DFT results

LDA gives NaLi5As2 (sodium lithium arsenide) (space group P3m1) an enthalpy of formation of -0.71 eV/atom.

PET-MAD-S 1.6 (machine-learned potential) gives Ga4TeSe3 (space group P-3m1) (P-3m1 order with 17% unlike pairs) (remark: doubtful: it includes the strain energy of another functional's geometry) an enthalpy of formation of -0.61 eV/atom.

PBE predicts that ScV2Ru5B2 (space group Cmmm) has an enthalpy of formation of -0.47 eV/atom.

WC gives K2AuGaI6 (potassium gold gallium iodide) (space group P4/mmm) (remark: doubtful: it includes the strain energy of another functional's geometry) an enthalpy of formation of -0.87 eV/atom.